Calculated properties

With r2SCAN with semicore states, we obtain for an In atom (bonded to 5 O at 2.05 to 2.42 Å) in a-In-Zn-O (cation ratio In:Zn = 5:1) (quenched, defect-free, sample ID 7) (remark: such values missed their lab check, which had only other elements; a learned potential made the glass) a ¹¹⁵In nuclear quadrupole coupling constant (C_Q) of -254 MHz.
Calculations on an In atom (bonded to 6 O at 2.09 to 2.32 Å) in In$_{2}$O$_{3}$ (amorphous) (quenched, defect-free, sample ID 5) with r2SCAN with semicore states (remark: such values missed their lab check, which had only other elements; a learned potential made the glass) yield a ¹¹⁵In nuclear quadrupole coupling constant (C_Q) of 90 MHz.
Calculations on an In atom (bonded to 4 O; 3.87 Å from the defect) at an O vacancy with one H 4.0 Å away (charge -1; as H on metal; the missing O was bonded to 2 In and 1 Ga; the metals nearest to the vacant site are Zn at 1.7 Å, In at 2.0 Å, In at 2.5 Å, Zn at 3.0 Å and Ga at 3.5 Å) in amorphous InGaZnO4 (cooled at 270 K/ps) with LAK on r2SCAN geometries (remark: such values missed their lab check, which had only other elements; a learned potential made the glass; it may ionize in a larger cell; metals trap two of the electrons, and in HSE06 such forms are almost never as stable as charge +1) yield a ¹¹⁵In nuclear quadrupole coupling constant (C_Q) of 191 MHz.
With r²SCAN, we obtain for an In atom (bonded to 6 O; 3.64 Å from the defect) at interstitial H (charge -1; as H on metal; nearest metals Ga at 1.7 Å, In at 2.1 Å, In at 2.1 Å, In at 2.9 Å and Ga at 3.2 Å) in amorphous InGaZnO_x (In/Ga/Zn molar ratio 3/2/1) (remark: such values missed their lab check, which had only other elements; a learned potential made the glass; usually not the lowest form at this charge) a ¹¹⁵In nuclear quadrupole coupling constant (C_Q) of -214 MHz and a quadrupole asymmetry parameter η of 0.44.
Calculations on an In atom (bonded to 6 O; 3.52 Å from the defect) at interstitial H (charge -1; as H on metal; nearest metals Zn at 1.6 Å, In at 1.9 Å, Zn at 2.7 Å, Zn at 3.0 Å and Zn at 3.1 Å) in a-In-Zn-O (cation ratio In:Zn = 1:3) with r²SCAN (remark: such values missed their lab check, which had only other elements; a learned potential made the glass; usually not the lowest form at this charge; the sign means little, as η is near 1) yield a ¹¹⁵In nuclear quadrupole coupling constant (C_Q) of -338 MHz and a quadrupole asymmetry parameter η of 0.96.
With r²SCAN, we obtain for an In atom (bonded to 6 O; 2.30 Å from the defect) at an O vacancy (charge +2; the missing O was bonded to 4 In; nearest metals In at 2.3 Å, In at 2.4 Å, In at 2.5 Å, In at 2.8 Å and In at 3.0 Å) in a-In-Ga-O (cation ratio In:Ga = 2:1) (remark: such values missed their lab check, which had only other elements; a learned potential made the glass) a ¹¹⁵In nuclear quadrupole coupling constant (C_Q) of 245 MHz and a quadrupole asymmetry parameter η of 0.52.
With LAK on r2SCAN geometries, we obtain for an In atom (bonded to 5 O at 2.11 to 2.26 Å) in amorphous InGaZnO_x (In/Ga/Zn molar ratio 2/1/2) (quenched, defect-free, sample ID 5) (remark: such values missed their lab check, which had only other elements; a learned potential made the glass) a ¹¹⁵In nuclear quadrupole coupling constant (C_Q) of 242 MHz.
Calculations on an In atom (bonded to 6 O; 3.08 Å from the defect) at an O vacancy holding one H (charge -1; as H on metal; the missing O was bonded to 3 In; nearest metals In at 1.9 Å, In at 2.0 Å, In at 2.7 Å, Zn at 3.0 Å and Zn at 3.1 Å) in a-In-Zn-O (cation ratio In:Zn = 2:1) with LAK on r2SCAN geometries (remark: such values missed their lab check, which had only other elements; a learned potential made the glass; it may ionize in a larger cell; metals trap two of the electrons, and in HSE06 such forms are almost never as stable as charge +1) yield a ¹¹⁵In nuclear quadrupole coupling constant (C_Q) of -223 MHz.
With HSE06 on r2SCAN geometries, we obtain for an In atom (bonded to 4 O; to 5 O without the defect; 2.21 Å from the defect) at an O vacancy (charge +2; the missing O was bonded to 4 In; nearest metals In at 2.2 Å, In at 2.3 Å, In at 2.4 Å, In at 2.8 Å and Zn at 3.2 Å) in a-In-Zn-O (cation ratio In:Zn = 1:1) (remark: such values missed their lab check, which had only other elements; a learned potential made the glass) a ¹¹⁵In nuclear quadrupole coupling constant (C_Q) of -304 MHz.
Calculations on an In atom (bonded to 4 O; to 5 O without the defect; 2.75 Å from the defect) at an O vacancy (charge 0; the missing O was bonded to 2 In, 1 Ga and 1 Zn; nearest metals In at 1.7 Å, Zn at 1.9 Å, Ga at 2.1 Å, In at 2.7 Å and Zn at 3.7 Å) in amorphous InGaZnO_x (In/Ga/Zn molar ratio 2/1/3) with HSE06 on r2SCAN geometries (remark: such values missed their lab check, which had only other elements; a learned potential made the glass) yield a ¹¹⁵In nuclear quadrupole coupling constant (C_Q) of -183 MHz.
With LAK on r2SCAN geometries, we obtain for an In atom (with a share of the trapped electrons; neighbours O at 2.12, 2.12 and 2.14 Å; nearest metal Ga at 2.69 Å; 2.64 Å from the defect) at interstitial H (charge -1; as a hydroxyl; nearest metals In at 2.6 Å, In at 2.6 Å, In at 2.8 Å, In at 2.9 Å and Zn at 2.9 Å) in amorphous InGaZnO_x (In/Ga/Zn molar ratio 10/1/1) (remark: such values missed their lab check, which had only other elements; a learned potential made the glass; metals trap two of the electrons, and in HSE06 such forms are almost never as stable as charge +1; includes a lasting rearrangement of the glass) a ¹¹⁵In nuclear quadrupole coupling constant (C_Q) of 254 MHz and a quadrupole asymmetry parameter η of 0.74.
Calculations on an In atom (bonded to 5 O; to 6 O without the defect; 2.53 Å from the defect) at an O vacancy (charge +2; the missing O was bonded to 2 In and 2 Ga; nearest metals Ga at 2.2 Å, In at 2.4 Å, In at 2.5 Å, Ga at 3.0 Å and Ga at 3.3 Å) in amorphous InGaZnO_x (In/Ga/Zn molar ratio 2/3/1) with HSE06 on r2SCAN geometries (remark: such values missed their lab check, which had only other elements; a learned potential made the glass) yield a ¹¹⁵In nuclear quadrupole coupling constant (C_Q) of 331 MHz.
With HSE06 on r2SCAN geometries, we obtain for an In atom (bonded to 5 O and 1 H; to 5 O without the defect; 2.26 Å from the defect) at interstitial H (charge -1; as H on metal; nearest metals Zn at 1.6 Å, In at 2.3 Å, In at 2.6 Å, Zn at 3.7 Å and Ga at 3.7 Å) in amorphous InGaZnO_x (In/Ga/Zn molar ratio 3/1/1) (remark: such values missed their lab check, which had only other elements; a learned potential made the glass; usually not the lowest form at this charge; includes a lasting rearrangement of the glass) a ¹¹⁵In nuclear quadrupole coupling constant (C_Q) of -321 MHz.
With LAK on r2SCAN geometries, we obtain for an In atom (neighbours O at 2.10, 2.13, 2.14 and 2.18 Å; H at 1.92 Å; nearest metal In at 3.16 Å; 1.92 Å from the defect) at an O vacancy holding one H (charge +1; as H on metal; the missing O was bonded to 3 In and 1 Zn; nearest metals In at 2.2 Å, In at 2.3 Å, Zn at 2.5 Å, In at 2.6 Å and Ga at 3.3 Å) in amorphous InGaZnO_x (In/Ga/Zn molar ratio 4/1/1) (remark: such values missed their lab check, which had only other elements; a learned potential made the glass) a ¹¹⁵In nuclear quadrupole coupling constant (C_Q) of 287 MHz and a quadrupole asymmetry parameter η of 0.37.
With HSE06 on r2SCAN geometries, we obtain for an In atom (with a share of the trapped electrons; neighbours O at 2.11, 2.16, 2.22, 2.34 and 2.42 Å; nearest metal In at 2.90 Å; 2.87 Å from the defect) at interstitial H (charge -1; as a hydroxyl; nearest metals Zn at 2.3 Å, Zn at 2.4 Å, Zn at 2.5 Å, In at 2.9 Å and Zn at 2.9 Å) in amorphous InGaZnO_x (In/Ga/Zn molar ratio 5/1/6) (remark: such values missed their lab check, which had only other elements; a learned potential made the glass; it may ionize in a larger cell; metals trap two of the electrons, and in HSE06 such forms are almost never as stable as charge +1; includes a lasting rearrangement of the glass) a ¹¹⁵In nuclear quadrupole coupling constant (C_Q) of 196 MHz and a quadrupole asymmetry parameter η of 0.69.